Calculated properties

crystal, space group, case, functional, remark, result
titanium, "Fddd, No. 70", -, rev-vdW-DF2, -, density of states within about 0.2 eV of the Fermi level 2.106 states/eV per atom; mean Fermi velocity 2.321 10⁵ m/s
LaCuAuGe2, I-4m2, -, MVS, -, density of states within about 0.2 eV of the Fermi level 0.251 states/eV per atom
Ba₃CuN₂O, "P4/mmm, No. 123", -, DFT (PBEsol), -, density of states within about 0.2 eV of the Fermi level 0.473 states/eV per atom; shear modulus (Hill average) 28.36 GPa; Young's modulus (Hill average) 74.90 GPa; elastic constant C11 106.0 GPa; elastic constant C12 43.58 GPa; elastic constant C13 45.70 GPa
Nb₂PdSi₂, "Immm, No. 71", -1.5% [100] uniaxial strain, DFT (PBEsol), -, "density of states within about 0.2 eV of the Fermi level 0.338 states/eV per atom; energy relative to the unstrained cell 2.449 meV/atom; uniaxial stress, positive in tension -3.470 GPa"
Ti2AuC, R3m, -, DFT (PBEsol), -, density of states within about 0.2 eV of the Fermi level 0.936 states/eV per atom; mean Fermi velocity 1.812 10⁵ m/s; shear modulus (Hill average) 48.41 GPa; Young's modulus (Hill average) 132.8 GPa; elastic constant C11 232.0 GPa; elastic constant C12 174.3 GPa
AuNPdSr₂, "P4/mmm, No. 123", using the Sr₂PdCuN cell parameters, HSE06 hybrid DFT, -, density of states within about 0.2 eV of the Fermi level 0.185 states/eV per atom
AlMoTi, "P6₃/mmc, No. 194", using the TiNbAl cell parameters, rev-vdW-DF2, -, density of states within about 0.2 eV of the Fermi level 0.626 states/eV per atom
BaGeSiZn₂, "Imm2, No. 44", -, mBEEF, -, density of states within about 0.2 eV of the Fermi level 0.253 states/eV per atom
CGe₄Si, "P3m1, No. 156", -, DFT-LDA, -, density of states within about 0.2 eV of the Fermi level 0.101 states/eV per atom; shear modulus (Hill average) 63.42 GPa; Young's modulus (Hill average) 155.9 GPa; elastic constant C11 175.0 GPa; elastic constant C12 57.04 GPa; elastic constant C13 42.87 GPa
Br₆MoNa₂, "R3̄, No. 148", -4.5% [112̄0] uniaxial strain, r2SCAN+rVV10, -, "density of states within about 0.2 eV of the Fermi level 0.360 states/eV per atom; spin polarisation near the Fermi level 100 %; largest spin moment on one atom 1.673 μB; energy relative to the unstrained cell 4.725 meV/atom; uniaxial stress, positive in tension -1.130 GPa"
Mg₃Ni₂Rh, "P4/mmm, No. 123", -, PBEsol+SOC, -, density of states within about 0.2 eV of the Fermi level 0.387 states/eV per atom
AgNiSrZn, "R3m, No. 160", -, MS2, -, density of states within about 0.2 eV of the Fermi level 0.529 states/eV per atom; mean Fermi velocity 5.029 10⁵ m/s
Al₃Ti₂, "P4/m, No. 83", -, MS-B86bl, -, density of states within about 0.2 eV of the Fermi level 0.590 states/eV per atom
Mo₆OSn₂, "P3̄m1, No. 164", -, v2-sregTM, -, density of states within about 0.2 eV of the Fermi level 0.646 states/eV per atom
AgCu₂Pt, "P2/m, No. 10", -, MS0, -, density of states within about 0.2 eV of the Fermi level 0.356 states/eV per atom; mean Fermi velocity 6.936 10⁵ m/s
HfOZr, "P3m1, No. 156", +1.2% [0001]/[11̄00] shear strain, OFR2, -, density of states within about 0.2 eV of the Fermi level 0.268 states/eV per atom; mean Fermi velocity 5.740 10⁵ m/s
Ba4PN, P2/m, -, DFT (PBEsol), -, "density of states within about 0.2 eV of the Fermi level 0.700 states/eV per atom; shear modulus (Hill average) 5.33 GPa; Young's modulus (Hill average) 14.36 GPa; Drude plasma energy (mean over directions) 1.726 eV; resistivity times mean free path, ρλ (mean over directions) 44.97 10⁻¹⁶ Ω m²; Poisson's ratio (Hill average) 0.347"
Mg2HfZn6, P6/mmm, -, BEEF-vdW, -, density of states within about 0.2 eV of the Fermi level 0.451 states/eV per atom
MgIrSb, F-43m, -, DFT-LDA, -, density of states within about 0.2 eV of the Fermi level 0.579 states/eV per atom; mean Fermi velocity 7.025 10⁵ m/s; shear modulus (Hill average) 40.39 GPa; Young's modulus (Hill average) 109.7 GPa; elastic constant C11 178.9 GPa; elastic constant C12 102.8 GPa
SbScZn₂, "I4/mmm, No. 139", using the ScAu₂Sb cell parameters, HSE06 hybrid DFT, -, density of states within about 0.2 eV of the Fermi level 0.559 states/eV per atom; mean Fermi velocity 6.928 10⁵ m/s
cadmium oxide, "Fm3̄m, No. 225", -1.6% [001] uniaxial strain, DFT-LDA, -, "density of states within about 0.2 eV of the Fermi level 0.173 states/eV per atom; mean Fermi velocity 2.309 10⁵ m/s; energy relative to the unstrained cell 1.976 meV/atom; uniaxial stress, positive in tension -3.289 GPa"
Al₅N₂P₂Sb, "R3m, No. 160", +0.75% [112̄0] uniaxial strain, HSE06 hybrid DFT, doubtful, density of states within about 0.2 eV of the Fermi level 0.147 states/eV per atom
Au₂Ga₂MgSr, "P3̄m1, No. 164", -, DFT (PBEsol), -, density of states within about 0.2 eV of the Fermi level 0.364 states/eV per atom; shear modulus (Hill average) 33.04 GPa; Young's modulus (Hill average) 85.61 GPa; elastic constant C11 152.8 GPa; elastic constant C12 73.37 GPa; elastic constant C13 29.96 GPa
Cu₃MgTi₂, "P4/mmm, No. 123", using the MgTi₂Pd₃ cell parameters, r2SCAN meta-GGA, -, density of states within about 0.2 eV of the Fermi level 0.724 states/eV per atom; spin polarisation near the Fermi level 13.14 %; largest spin moment on one atom 0.798 μB